| Crystal | Case | Method | Remark | Zero-point-exclusive overall barrier height [eV] |
|---|---|---|---|---|
| inward migration of atomic nitrogen at the (100) surface of iridium | N at 1.7 at./nm², from its strongest binding site on the surface to its strongest within 2.15 Å below it | r²SCAN+rVV10 on rescaled rev-vdW-DF2 geometries | the real surface reconstructs, unlike this one | 2.56 |